Formula  Symmetry  Case  Method  Remark  Result
wurtzite AlN  P63mc  Zn on Al's site, net spin 2 μB at charge +1 and 1 μB at charge 0  DD-r2SCAN  -  (1+/0) CTL above the VBM 0.56 eV; (1+/0) CTL below the CBM 6.08 eV
amorphous Si3N4 with 4.3 NH2 and 4.3 NH per nm²  -  etch step (*N)3Si(NH2) + HF(g) + H2O(g) → (*N)3SiF + H2O(g) + NH3(g) (HF replacing NH2, with H2O as the proton's relay), at the Si that starts bonded to N at 1.73, N at 1.73, N at 1.79 and N at 1.79 Å, whose 1.73 Å bond breaks, 1.16 nm² cell  RPBE//r2SCAN+rVV10  r2SCAN+rVV10 missed its lab check on barriers; a higher saddle may lie on the way; its edge-sharing tetrahedra may be unusually reactive; one patch of a glass that a learned potential made; one site of one small amorphous model; the saddle covers only a later part of the step; the surface is metastable, as it has a lower form  activation energy from the adsorbed state 1.21 eV; transition-state energy relative to the separated reactants 0.20 eV